At the DFT-r2SCAN level, intermetallic Sr2Ca2Ni13 in R-3m (remark: the magnetic order is undecided) shows a net magnetization of 0.00 μB per atom.
At the DFT-r2SCAN level, Na2MgNb4O8 (sodium magnesium niobium oxide) in P2/m shows a rigidity modulus of 117 GPa and an elastic modulus of 285 GPa.
According to DFT-r2SCAN, Be2GeSiN4 in Pmn2_1 has a bulk elastic modulus of 227 GPa.
According to DFT-r2SCAN, ZnBeSi2N4 in I-4 has a bulk elastic modulus of 225 GPa.
According to DFT-HSE06, In3GaO6 in R3 has a calculated min. direct gap of 3.13 eV, a calculated band-gap energy (incl. SOC) of 3.06 eV, a density of 7.16 g cm⁻³ and an energy relative to competing phases of 54 meV/atom.
According to DFT-r2SCAN, Mn2Ge (manganese germanide) in P6_3/mmc has a maximum on-site magnetic moment of 3.69 μ_B, a spontaneous magnetization of 0.00 T, a magnitude of the spin polarisation of the Fermi-level density of states of 0.00 % and an energetic preference for ferromagnetism over the lowest-lying alternative ordering of -58 meV per magnetic atom.
According to r²SCAN+rVV10, intermetallic NiHg4 in Im-3m has a rigidity modulus of 37 GPa and an elastic modulus of 96 GPa.
According to DFT-HSE06, NaSr4SnSe4 (sodium strontium tin selenide) in I-4 has a calculated band-gap energy of 1.72 eV.
According to DFT-HSE06, Sb16Se21S3 in P-1 has a calculated band-gap energy of 1.47 eV.
According to r²SCAN+rVV10, the (001) surface of Ta3Pd6Hg2 in Pmmn has a surface formation energy of 0.59 J/m2.
At the DFT-HSE06 level, Mg4ZnO5 (magnesium zinc oxide) in I4/m shows a calculated band-gap energy of 5.27 eV.
At the r²SCAN+rVV10 level, Na2Ga2SiSe6 in I4/mcm shows a bulk elastic modulus of 26 GPa.
At the DFT-HSE06 level, Mg2Cd3SiO4(PO4)2 in I4_1/acd shows a calculated min. direct gap of 4.57 eV and a calculated band-gap energy (incl. SOC) of 4.54 eV.
At the r²SCANh level, YBi22CuAl8O48 in Pm (remark: with spin-orbit coupling) shows an energy relative to competing phases of 118 meV/atom.
According to r²SCAN+U+rVV10, CuGa2(SeO3)4 in P21/c has an exfoliation energy per unit area of 20.1 meV Å⁻².
According to DFT-r2SCAN, SrGeTeO6 in P312 has an E_form of -1.97 eV per atom.
According to DFT-HSE06, Au2GaAlO4 (gold gallium aluminum oxide) in P-3m1 has a net magnetization of 0.00 μB per atom.
According to r²SCAN+rVV10, Y2O2(O2) in C2/m has an E_form of -3.21 eV per atom.
According to the study of a defect (r²SCAN, against HSE06's band edges), an oxygen vacancy (V_O) in barium zincate (BaZnO2) in P3_121 has an E_f(V_O) at EF = E_VBM + Eg/2 in the O-poor limit of 0.94 eV.
At the DFT-r2SCAN level, NaTi4S8 in F-43m shows an average volume per atom of 20.6 Å^3/atom.
According to DFT-r2SCAN, intermetallic BaCaZn in P-3m1 (remark: the magnetic order is undecided) has a net magnetization of 0.06 μB per atom.
According to r²SCAN+rVV10, a neutral Se vacancy in Mg3HgSe4 in P-43m (Se-rich) has an E_form of 2.83 eV.
At the DFT-r2SCAN level, PrAcAl2O6 (praseodymium actinium aluminum oxide) in R32 shows an average volume per atom of 11.1 Å^3/atom.
According to DFT-r2SCAN, the filled skutterudite TbFe4P12 (310) surface (spin-paired calculation) has a surface formation energy of 1.66 J/m2.